Computed values

According to MEAM (force field), CoCu (space group C2/m) has a lowest optical phonon at the zone centre (negative if imaginary) of 145.3 cm⁻¹. According to DFT-PBEsol, a 2D sheet of NbSe2 (with +0.5% equibiaxial strain applied in the sheet plane) has a density of states within about 0.4 eV of the Fermi level of 0.710 states/eV per atom. According to PET-OMat-S (machine-learned potential), the (001) surface of Cu2Sb (space group P4/nmm) (6.1 Å film) has a surface energy of 0.56 J/m². According to MACE-MPA-0 (machine-learned potential), Na substituting for K (10-fold site) in K4HgP2 (space group R-3m) (1 in 16) has a substitution energy of 0.24 eV.